With GGA-PBE, we obtain for a neutral Se vacancy (site 2 of 3) in a sheet of As2Se3 (30-atom cell) a vertical distance between the top and bottom atoms of 5.675 angstrom, an average outward relaxation of the first-neighbor shell around the defect of -0.010 angstrom and a maximum host-atom displacement of 0.121 angstrom.